Computed values

Calculations on cubic rocksalt (B1) ZnO with lithium and indium substituting 8.33% and 8.33% of the cations, respectively (stress-free, one quasi-random Zn40Li4In4O48 cell) with r²SCAN+rVV10 yield a CN_eff(Zn) of 5.9, an average bond distance of Zn to its bonded neighbors of 2.128 Å, a CN_eff(In) of 6.0, an average bond distance of In to its bonded neighbors of 2.157 Å, a CN_eff(Li) of 5.7 and an average bond distance of Li to its bonded neighbors of 2.174 Å.
Calculations on Zn-doped tetragonal (P42/nmc) Hf0.5Zr0.5O2 with Zn on 3.12% of cation sites and compensating vacancies on 1.56% of O sites (stress-free, one quasi-random Zr16Hf15ZnO63 cell) with r²SCAN+rVV10 yield a CN_eff(Zn) of 3.6, an average bond distance of Zn to its bonded neighbors of 1.970 Å, a CN_eff(Hf) of 6.5, an average bond distance of Hf to its bonded neighbors of 2.131 Å, a CN_eff(Zr) of 6.6 and an average bond distance of Zr to its bonded neighbors of 2.152 Å.
With r²SCAN+rVV10, we obtain for cubic zinc-blende ZnO with 8.33% of the cations substituted by Cd (stress-free, one quasi-random Zn44Cd4O48 cell) a CN_eff(Zn) of 4.0, an average bond distance of Zn to its bonded neighbors of 1.968 Å, a CN_eff(Cd) of 4.0, an average bond distance of Cd to its bonded neighbors of 2.166 Å, a CN_eff(O) of 3.9 and an average bond distance of O to its bonded neighbors of 1.977 Å.
With r²SCAN+rVV10, we obtain for wurtzite Zn0.67Mg0.33O with Se on 8.33% of the anion sites (stress-free, one quasi-random Zn32Mg16O44Se4 cell) a CN_eff(Zn) of 3.7, an average bond distance of Zn to its bonded neighbors of 1.990 Å, a CN_eff(Mg) of 4.0, an average bond distance of Mg to its bonded neighbors of 1.976 Å, a CN_eff(Se) of 4.2 and an average bond distance of Se to its bonded neighbors of 2.379 Å.
With r²SCAN+rVV10, we obtain for cadmium-doped ZnO, hexagonal BN-like polymorph with planarity enforced, 50% cation-site doping (stress-free, one quasi-random Zn24Cd24O48 cell) a CN_eff(Zn) of 4.2, an average bond distance of Zn to its bonded neighbors of 2.040 Å, a CN_eff(Cd) of 4.8, an average bond distance of Cd to its bonded neighbors of 2.236 Å, a CN_eff(O) of 4.3 and an average bond distance of O to its bonded neighbors of 2.123 Å.
With r²SCAN+rVV10, we obtain for Zn-substituted polar orthorhombic ZrO2 with Zn on 3.12% of cation sites and 1.56% of the O sites vacant to compensate it (stress-free, one quasi-random Zr31ZnO63 cell) a CN_eff(Zn) of 5.0, an average bond distance of Zn to its bonded neighbors of 2.085 Å, a CN_eff(Zr) of 6.7, an average bond distance of Zr to its bonded neighbors of 2.142 Å, a CN_eff(O) of 3.4 and an average bond distance of O to its bonded neighbors of 2.140 Å.
Calculations on calcium-doped ZnO, hexagonal BN-like polymorph with planarity enforced, 8.33% cation-site doping (stress-free, one quasi-random Zn44Ca4O48 cell) with r²SCAN+rVV10 yield a CN_eff(Zn) of 4.4, an average bond distance of Zn to its bonded neighbors of 2.028 Å, a CN_eff(Ca) of 4.9, an average bond distance of Ca to its bonded neighbors of 2.225 Å, a CN_eff(O) of 4.4 and an average bond distance of O to its bonded neighbors of 2.039 Å.
Calculations on wurtzite-phase ZnO ((0001) film at +1% biaxial strain) with r²SCAN+rVV10 yield a CN_eff(Zn) of 4.0, an average bond distance of Zn to its bonded neighbors of 1.973 Å, a CN_eff(O) of 4.0 and an average bond distance of O to its bonded neighbors of 1.973 Å.
Calculations on Zn-doped tetragonal (P42/nmc) HfO2 with Zn on 9.38% of cation sites and compensating vacancies on 4.69% of O sites (stress-free, one quasi-random Hf29Zn3O61 cell) with r²SCAN+rVV10 (remark: the tetragonal cell is distorted, and is tetragonal only on average) yield a CN_eff(Zn) of 4.3, an average bond distance of Zn to its bonded neighbors of 2.025 Å, a CN_eff(Hf) of 6.7, an average bond distance of Hf to its bonded neighbors of 2.130 Å, a CN_eff(O) of 3.4 and an average bond distance of O to its bonded neighbors of 2.126 Å.
Calculations on calcium-doped wurtzite ZnO (25% of cation sites) ((0001) film at -3% biaxial strain, one quasi-random Zn36Ca12O48 cell) with r²SCAN+rVV10 yield a CN_eff(Zn) of 4.0, an average bond distance of Zn to its bonded neighbors of 1.963 Å, a CN_eff(Ca) of 4.0, an average bond distance of Ca to its bonded neighbors of 2.202 Å, a CN_eff(O) of 3.7 and an average bond distance of O to its bonded neighbors of 1.996 Å.
Calculations on zinc blende Zn0.67Mg0.33O with uncompensated vacancies on 6.25% of the O sites (stress-free, one quasi-random Zn32Mg16O45 cell) with r²SCAN+rVV10 yield a CN_eff(Zn) of 3.6, an average bond distance of Zn to its bonded neighbors of 1.973 Å, a CN_eff(Mg) of 4.0, an average bond distance of Mg to its bonded neighbors of 1.956 Å, a CN_eff(O) of 4.0 and an average bond distance of O to its bonded neighbors of 1.966 Å.
With r²SCAN+rVV10, we obtain for Zn-doped m-ZrO2 (P21/c), 3.12 cat% Zn, with 1.56% compensating O vacancies (clamped to the polar phase's (001) plane at -2% biaxial strain, in its own lowest orientation, one quasi-random Zr31ZnO63 cell) a CN_eff(Zn) of 5.5, an average bond distance of Zn to its bonded neighbors of 2.102 Å, a CN_eff(Zr) of 6.6, an average bond distance of Zr to its bonded neighbors of 2.120 Å, a CN_eff(O) of 3.4 and an average bond distance of O to its bonded neighbors of 2.119 Å.
With r²SCAN+rVV10, we obtain for Zn-substituted polar orthorhombic ZrO2 with Zn on 6.25% of cation sites and 3.12% of the O sites vacant to compensate it (stress-free, one quasi-random Zr30Zn2O62 cell) a CN_eff(Zn) of 5.0, an average bond distance of Zn to its bonded neighbors of 2.078 Å, a CN_eff(Zr) of 6.6, an average bond distance of Zr to its bonded neighbors of 2.138 Å, a CN_eff(O) of 3.4 and an average bond distance of O to its bonded neighbors of 2.135 Å.
With r²SCAN+rVV10, we obtain for Zn-doped tetragonal (P42/nmc) Hf0.5Zr0.5O2 with Zn on 3.12% of cation sites and compensating vacancies on 1.56% of O sites (clamped to the polar phase's (001) plane at +2% biaxial strain, in its own lowest orientation, one quasi-random Zr16Hf15ZnO63 cell) (remark: the tetragonal cell is distorted, and is tetragonal only on average) a CN_eff(Zn) of 3.7, an average bond distance of Zn to its bonded neighbors of 1.963 Å, a CN_eff(Hf) of 6.1, an average bond distance of Hf to its bonded neighbors of 2.120 Å, a CN_eff(Zr) of 6.1 and an average bond distance of Zr to its bonded neighbors of 2.141 Å.
With r²SCAN+rVV10, we obtain for Ti-site co-substituted SrTiO3 perovskite (1 Zn + 2 Nb, 8-f.u. cell) (lowest arrangement found, stress-free, space group P1) (remark: not checked against measurements; functionals give different space groups) a CN_eff(Zn) of 6, a largest Zn displacement magnitude u_max from ideal positions of 0.02 Å, an average length of the bonds to niobium of 1.973 Å, a shortest Nb bond length of 1.919 Å, a CN_eff(Nb) of 5.9 and a largest Nb displacement magnitude u_max from ideal positions of 0.03 Å.
Calculations on Ti-substituted Zn0.67Mg0.33O in the rocksalt structure (cation-site occupancy: 2.08% Ti, 2.08% compensating vacancies) (stress-free, one quasi-random Zn30Mg16TiO48 cell) with r²SCAN+rVV10 yield a CN_eff(Zn) of 5.9, an average bond distance of Zn to its bonded neighbors of 2.122 Å, a CN_eff(Mg) of 5.9, an average bond distance of Mg to its bonded neighbors of 2.099 Å, a CN_eff(Ti) of 5.9 and an average bond distance of Ti to its bonded neighbors of 1.976 Å.
Calculations on strontium-doped wurtzite ZnO (16.7% of cation sites) (stress-free, one quasi-random Zn40Sr8O48 cell) with r²SCAN+rVV10 yield a CN_eff(Zn) of 4.0, an average bond distance of Zn to its bonded neighbors of 1.979 Å, a CN_eff(Sr) of 4.1, an average bond distance of Sr to its bonded neighbors of 2.363 Å, a CN_eff(O) of 3.6 and an average bond distance of O to its bonded neighbors of 1.993 Å.
With r²SCAN+rVV10, we obtain for wurtzite Zn0.67Mg0.33O in which Na replaces 4.17% of the cations and 2.08% of the O sites are left vacant for charge compensation (stress-free, one quasi-random Zn30Mg16Na2O47 cell) a CN_eff(Zn) of 3.9, an average bond distance of Zn to its bonded neighbors of 1.965 Å, a CN_eff(Mg) of 4.0, an average bond distance of Mg to its bonded neighbors of 1.963 Å, a CN_eff(Na) of 3.4 and an average bond distance of Na to its bonded neighbors of 2.190 Å.
With r²SCAN+rVV10, we obtain for calcium-doped wurtzite Zn0.67Mg0.33O (8.33% of cation sites) (stress-free, one quasi-random Zn28Mg16Ca4O48 cell) a CN_eff(Zn) of 4.0, an average bond distance of Zn to its bonded neighbors of 1.976 Å, a CN_eff(Mg) of 4.0, an average bond distance of Mg to its bonded neighbors of 1.968 Å, a CN_eff(Ca) of 4.0 and an average bond distance of Ca to its bonded neighbors of 2.192 Å.
Calculations on Al0.75Sc0.25N in the flat-layer P6_3/mmc-type hexagonal structure (planarity imposed), with Zn on 8.33% and Si on 8.33% of cation sites (stress-free, one quasi-random Al28Sc12Si4Zn4N48 cell) with r²SCAN+rVV10 yield a CN_eff(Zn) of 4.5, an average bond distance of Zn to its bonded neighbors of 2.081 Å, a CN_eff(N) of 4.3 and an average bond distance of N to its bonded neighbors of 1.979 Å.
With r²SCAN+rVV10, we obtain for cubic rocksalt (B1) ZnO with 16.7% beryllium substitution on the cation sublattice (stress-free, one quasi-random Zn40Be8O48 cell) a CN_eff(Zn) of 5.6, an average bond distance of Zn to its bonded neighbors of 2.105 Å, a CN_eff(Be) of 3.4, an average bond distance of Be to its bonded neighbors of 1.627 Å, a CN_eff(O) of 4.0 and an average bond distance of O to its bonded neighbors of 1.926 Å.
Calculations on beryllium-doped wurtzite ZnO (4.17% of cation sites) (stress-free, one quasi-random Zn46Be2O48 cell) with r²SCAN+rVV10 yield a CN_eff(Zn) of 4.0, an average bond distance of Zn to its bonded neighbors of 1.965 Å, a CN_eff(Be) of 4.0, an average bond distance of Be to its bonded neighbors of 1.691 Å, a CN_eff(O) of 3.9 and an average bond distance of O to its bonded neighbors of 1.944 Å.
With r²SCAN+rVV10, we obtain for rock salt Zn0.67Mg0.33O with uncompensated vacancies on 2.08% of the O sites (stress-free, one quasi-random Zn32Mg16O47 cell) a CN_eff(Zn) of 5.8, an average bond distance of Zn to its bonded neighbors of 2.126 Å, a CN_eff(Mg) of 6.0, an average bond distance of Mg to its bonded neighbors of 2.101 Å, a CN_eff(O) of 6.0 and an average bond distance of O to its bonded neighbors of 2.117 Å.
With r²SCAN+rVV10, we obtain for wurtzite ZnO with 16.7% Li and 16.7% Al on the cation sublattice (stress-free, one quasi-random Zn32Li8Al8O48 cell) a CN_eff(Zn) of 3.8, an average bond distance of Zn to its bonded neighbors of 1.956 Å, a CN_eff(Li) of 3.7, an average bond distance of Li to its bonded neighbors of 1.935 Å, a CN_eff(Al) of 3.9 and an average bond distance of Al to its bonded neighbors of 1.782 Å.